SnGeC14 (P-4m2)
functional: PBE
lattice constant a: 5.577 Å
cell parameter along the c axis: 3.948 Å
crystallographic density Dx: 4.862 g cm⁻³
mean NN distance: 1.672 Å
shortest bond length from Sn to its first coordination sphere: 1.947 Å
first-shell Sn bond distance (max.): 1.947 Å

SnGeSi2O8 (Imm2), +1% uniaxial strain along [010]
functional: r2SCAN
lattice constant a: 6.152 Å
b-axis length: 6.370 Å
cell parameter along the c axis: 5.725 Å
crystallographic density Dx: 5.558 g cm⁻³
mean NN distance: 1.802 Å
shortest bond length from Ge to its first coordination sphere: 1.878 Å

orthorhombic AlBN2 (Pmm2)
functional: r2SCAN+D3(BJ)
lattice constant a: 2.751 Å
b-axis length: 6.814 Å
cell parameter along the c axis: 9.928 Å
crystallographic density Dx: 2.349 g cm⁻³
mean NN distance: 1.543 Å
shortest bond length from N to its first coordination sphere: 1.417 Å

cubic Au4InSb (F-43m), at 4 GPa
functional: PBEsol
lattice constant a: 7.771 Å
crystallographic density Dx: 14.50 g cm⁻³
mean NN distance: 2.906 Å
shortest bond length from Sb to its first coordination sphere: 3.222 Å
first-shell Sb bond distance (max.): 3.365 Å
relative volume variation: -3.019 %

FeMnCdPb (P4mm), at 3 GPa
functional: PBEsol
lattice constant a: 3.363 Å
cell parameter along the c axis: 5.945 Å
crystallographic density Dx: 10.63 g cm⁻³
mean NN distance: 2.781 Å
shortest bond length from Pb to its first coordination sphere: 2.799 Å
first-shell Pb bond distance (max.): 3.363 Å

Nb
functional: PBEsol
lattice constant a: 3.270 Å
crystallographic density Dx: 8.824 g cm⁻³
mean NN distance: 2.832 Å
shortest bond length from Nb to its first coordination sphere: 2.832 Å
first-shell Nb bond distance (max.): 2.832 Å
measured: a = 3.301 Å (bcc, 293 K, hydrogen free), density 8.57 g/cm³ (bc cubic, 293 K)

SnGeSe2 (R-3m), +0.5% biaxial strain in the (0001) plane
functional: PBEsol
lattice constant a: 4.078 Å
cell parameter along the c axis: 19.89 Å
crystallographic density Dx: 6.075 g cm⁻³
mean NN distance: 2.846 Å
shortest bond length from Sn to its first coordination sphere: 2.950 Å
first-shell Sn bond distance (max.): 2.950 Å

orthorhombic AuBi8Pd (C222), -0.75% uniaxial strain parallel to [010]
functional: PBEsol
lattice constant a: 6.657 Å
b-axis length: 12.58 Å
cell parameter along the c axis: 6.731 Å
crystallographic density Dx: 11.64 g cm⁻³
mean NN distance: 2.914 Å
shortest bond length from Bi to its first coordination sphere: 2.882 Å